## β-Ga2O3 [C2/m], Bi substitutional on Ga, charge-state-specific ground-state geometry
DD-r²SCAN results
remark: not checked against measurements
transition level above valence band (+1/0): 2.86 eV
pressure coefficient of the transition level's height above the valence band (+1/0): 21 meV/GPa
pressure coefficient of the transition level's depth below the conduction band (+1/0): 23 meV/GPa

## free-standing 2H-MoSe2 monolayer with Si at the Se site
r²SCAN+rVV10 with spin–orbit coupling results
remark: such values missed their lab check
transition level above valence band (0/-1): 0.86 eV
transition level below conduction band (0/-1): 0.60 eV
transition level relative to the vacuum level (0/-1): -4.62 eV

## AlAs, C substitutional on Al
G₀W₀@r²SCAN + r²SCAN relaxation energies results
remark: not converged with the cell's size; not checked against measurements
transition level above valence band (+1/0): 1.47 eV
transition level above valence band (0/-1): 1.91 eV

## hexagonal La2O3 [P-3m1], interstitial Ti
HSE06 hybrid DFT results
remark: a lower state may be missing; less sure for a partly filled d or f shell; r2SCAN misplaces the host's 4f levels; the host's gap may be too narrow; this method missed its lab check
transition level above valence band (+4/+2): 3.07 eV
transition level below conduction band (+4/+2): 2.20 eV
transition level above valence band (+2/+1): 3.96 eV
transition level below conduction band (+2/+1): 1.31 eV
transition level above valence band (+1/-2): 4.91 eV
transition level below conduction band (+1/-2): 0.36 eV

## α-AlF3 [R-3c], interstitial N
HSE06 hybrid DFT results
remark: a lower state may be missing; the guest may have taken a host atom's site; the carriers may be the host's own; a charge may not be stable; the host's gap may be too narrow; this method missed its lab check
transition level above valence band (+3/+1): 2.08 eV
transition level below conduction band (+3/+1): 8.45 eV

## alpha-quartz SiO2 [P3221], interstitial Fe, net spin 3 μB at charge -1 and 2 μB at charge -2, in a metastable form at charge -1
r2SCAN meta-GGA results
remark: this method missed its lab check
transition level above valence band (-1/-2): 5.48 eV
transition level below conduction band (-1/-2): 1.13 eV

## an adatom of Ti on free-standing monolayer GaS
rev-vdW-DF2 results
remark: such values missed their lab check
transition level above valence band (+2/+1): 0.05 eV
transition level below conduction band (+2/+1): 2.38 eV
transition level relative to the vacuum level (+2/+1): -6.40 eV
transition level above valence band (+1/0): 0.28 eV
transition level below conduction band (+1/0): 2.15 eV
transition level relative to the vacuum level (+1/0): -6.17 eV

## interstitial O in amorphous In-Ga oxide (In:Ga = 3:1), at a site where it rests at charge 0 as a peroxide ion, with O bonded to In at 2.09 Å, In at 2.23 Å, and O bonded to In at 2.20 Å, In at 2.22 Å
HSE06 hybrid DFT results
remark: a learned potential made the glass; not checked against measurements, and a related check on crystals missed; one site in one model
transition level above valence band (0/-2): 1.72 eV

## tetragonal GeSi3 [P-4m2], Na substitutional on Si, chemically ordered alloy, 2g lattice site, coordination shell of 2 Si and 2 Ge with mean radius 2.38 Å
r²SCAN with HSE06 band edges results
remark: this method missed its lab check
transition level above valence band (+1/0): 0.28 eV
transition level below conduction band (+1/0): 0.65 eV

## an extra Rh atom in hydrogenated amorphous silicon carbide (SiC:H) with 42% H, mean over cells' lowest sites
PBEsol on r²SCAN geometries results
remark: not checked against measurements; the glass is a bond-switching model; charge or spin leaves the guest in some cells; a charge between them is left out, as it didn't stay on the guest; inside a band
transition level above valence band (+3/+1): -0.67 eV

## monoclinic InGaZnO4 [P2/m], Sn–vacancy defect pair (Sn_Ga–Vac_O), cations ordered, O site, first shell of 2 Ga + 2 Zn with mean distance 1.99 Å, m_tot = 0 μB at q = +3 and 1 μB at q = +2, metastable (not lowest-energy) state at q = +3
r2SCAN meta-GGA results
remark: one charge is never the lowest (negative U); the pair isn't bound at some charges; one charge would lose its carrier to a band; this method missed its lab check
transition level above valence band (+3/+2): -0.06 eV
transition level below conduction band (+3/+2): 1.86 eV

## Mo-for-Si substitution in a freestanding monolayer of MoSi2N4
r²SCAN+rVV10 with spin–orbit coupling results
remark: such values missed their lab check
transition level above valence band (+1/0): -0.05 eV
transition level below conduction band (+1/0): 1.95 eV
transition level relative to the vacuum level (+1/0): -5.53 eV
transition level above valence band (0/-1): 1.98 eV
transition level below conduction band (0/-1): -0.08 eV
transition level relative to the vacuum level (0/-1): -3.49 eV

## wurtzite AlN [P63mc], Os on Al's site, in its lowest form at each charge
HSE06 hybrid DFT results
remark: not checked against measurements
transition level above valence band (0/-1): 3.84 eV
pressure coefficient of the transition level's height above the valence band (0/-1): 11 meV/GPa
pressure coefficient of the transition level's depth below the conduction band (0/-1): 33 meV/GPa

## 4H-SiC, F–F defect pair (F_C–F_i), charge-state-specific ground-state geometry
DD-r²SCAN results
remark: not checked against measurements
transition level above valence band (+1/0): 2.85 eV
pressure coefficient of the transition level's height above the valence band (+1/0): 6 meV/GPa
pressure coefficient of the transition level's depth below the conduction band (+1/0): -3 meV/GPa

## anatase (TiO2), La substitutional on Ti
DD-RSH-CAM results
remark: less sure for a partly filled d or f shell; this method missed its lab check
transition level above valence band (+3/+1): 1.64 eV
transition level below conduction band (+3/+1): 3.02 eV
transition level above valence band (+1/-1): 1.96 eV
transition level below conduction band (+1/-1): 2.70 eV

## F-for-O substitution in a freestanding monolayer of SnO
dielectric-dependent range-separated hybrid r²SCAN results
remark: such values missed their lab check
transition level above valence band (+1/0): 3.25 eV
transition level below conduction band (+1/0): 2.37 eV
transition level relative to the vacuum level (+1/0): -3.80 eV
transition level above valence band (0/-1): 3.91 eV
transition level below conduction band (0/-1): 1.71 eV
transition level relative to the vacuum level (0/-1): -3.15 eV

## Bi on Se's site in free-standing monolayer SnSe (puckered)
dielectric-dependent range-separated hybrid r²SCAN results
remark: an unsure charge correction; such values missed their lab check
transition level above valence band (+2/+1): 0.16 eV
transition level below conduction band (+2/+1): 2.03 eV
transition level relative to the vacuum level (+2/+1): -4.92 eV

## Re substitutional at the Hf site of freestanding single-layer 1T-HfS2
dielectric-dependent range-separated hybrid r²SCAN results
remark: the defect holds the carrier little better than the perfect sheet does; a charge is only barely stable; such values missed their lab check
transition level above valence band (+2/+1): 0.18 eV
transition level below conduction band (+2/+1): 2.87 eV
transition level relative to the vacuum level (+2/+1): -7.31 eV

## intralayer Cr interstitial in free-standing monolayer 2H-WS2
r²SCAN+rVV10 with spin–orbit coupling results
remark: the same atoms are lower as another defect; such values missed their lab check
transition level above valence band (+1/0): -0.06 eV
transition level below conduction band (+1/0): 1.77 eV
transition level relative to the vacuum level (+1/0): -5.78 eV
transition level above valence band (0/-1): 1.51 eV
transition level below conduction band (0/-1): 0.20 eV
transition level relative to the vacuum level (0/-1): -4.21 eV

## AlSb, Ti interstitial
HSE06 hybrid DFT results
remark: a lower state may be missing; spin-orbit coupling matters here, and is left out; less sure for a partly filled d or f shell; a charge may not be stable; this method missed its lab check
transition level above valence band (+2/+1): 0.25 eV
transition level below conduction band (+2/+1): 1.51 eV

## cubic SrTiO3, N interstitial
DD-RSH-CAM results
remark: a lower state may be missing; this method missed its lab check
transition level above valence band (+3/+2): 1.74 eV
transition level below conduction band (+3/+2): 2.52 eV
transition level above valence band (0/-1): 2.84 eV
transition level below conduction band (0/-1): 1.43 eV

## MgO, N–H defect pair (N_O–H_i), charge-state-specific ground-state geometry
HSE06 hybrid DFT results
remark: the pair may not be bound; not checked against measurements
transition level above valence band (0/-2): 6.28 eV
pressure coefficient of the transition level's height above the valence band (0/-2): 39 meV/GPa
pressure coefficient of the transition level's depth below the conduction band (0/-2): 26 meV/GPa

## β-Si3N4, Sb substitutional on Si
DD-RSH-CAM results
remark: this method missed its lab check
transition level above valence band (+1/-1): 3.69 eV
transition level below conduction band (+1/-1): 3.19 eV

## Cu2O [Pn-3m], Y on Cu's site
HSE06 hybrid DFT results
remark: spin-orbit coupling matters here, and is left out; a less sure level
transition level above valence band (+2/+1): 1.26 eV
transition level below conduction band (+2/+1): 0.78 eV

## interstitial Cu atom in amorphous hydrogenated silicon carbonitride, a-SiCN:H, containing 21 at.% H, average of the lowest-energy sites of the cells
r2SCAN meta-GGA results
remark: not checked against measurements; the glass is a bond-switching model; the guest binds to a flaw of the glass in some cells; an electronic state is unsure; inside a band
transition level above valence band (+2/+1): -0.50 eV

## cubic diamond (C), substitutional K
r²SCAN with HSE06 band edges results
remark: the host's gap may be too narrow
transition level above valence band (+1/0): 2.27 eV
transition level below conduction band (+1/0): 3.03 eV
transition level above valence band (0/-1): 3.25 eV
transition level below conduction band (0/-1): 2.05 eV
transition level above valence band (-1/-2): 4.38 eV
transition level below conduction band (-1/-2): 0.92 eV

## sinoite (Si2N2O), oxygen divacancy (Vac_O–Vac_O), charge-state-specific ground-state geometry
r2SCAN meta-GGA results
remark: not checked against measurements
transition level above valence band (0/-1): 4.48 eV
pressure coefficient of the transition level's height above the valence band (0/-1): 27 meV/GPa
pressure coefficient of the transition level's depth below the conduction band (0/-1): 40 meV/GPa

## triclinic HfZrO4 [P-1], Fe interstitial, ordered alloy
DD-RSH-CAM results
remark: a lower state may be missing; less sure for a partly filled d or f shell; this method missed its lab check
transition level above valence band (+4/+3): 0.96 eV
transition level below conduction band (+4/+3): 5.56 eV
transition level above valence band (+3/+2): 1.91 eV
transition level below conduction band (+3/+2): 4.61 eV
transition level above valence band (+2/+1): 4.83 eV
transition level below conduction band (+2/+1): 1.68 eV

## substitutional W on the N site (W_N) in freestanding monolayer h-BN
dielectric-dependent range-separated hybrid r²SCAN results
remark: such values missed their lab check
transition level above valence band (+1/0): 1.86 eV
transition level relative to the vacuum level (+1/0): -5.99 eV
transition level above valence band (0/-1): 5.37 eV
transition level relative to the vacuum level (0/-1): -2.48 eV

## Cu adatom on a freestanding InSe monolayer
r²SCAN+rVV10 with spin–orbit coupling results
remark: the same atoms are lower as another defect; such values missed their lab check
transition level above valence band (+1/0): 1.55 eV
transition level below conduction band (+1/0): 0.49 eV
transition level relative to the vacuum level (+1/0): -4.69 eV
transition level above valence band (0/-1): 1.74 eV
transition level below conduction band (0/-1): 0.30 eV
transition level relative to the vacuum level (0/-1): -4.50 eV

## 2H-WSe2, Bi substitutional on W
DD-RSH-CAM results
remark: spin-orbit coupling matters here, and is left out; a lower state may be missing; a charge may not be stable; this method missed its lab check
transition level above valence band (+1/0): 0.04 eV
transition level below conduction band (+1/0): 1.47 eV

## monoclinic HfO2, Hg substitutional on Hf, net spin moment: 1 μB for charge -3, 0 μB for charge -4, metastable defect configuration for charge -3
HSE06 hybrid DFT results
remark: one charge is never the lowest (negative U); it has rearranged away from the named sites
transition level above valence band (-3/-4): 3.89 eV
transition level below conduction band (-3/-4): 1.83 eV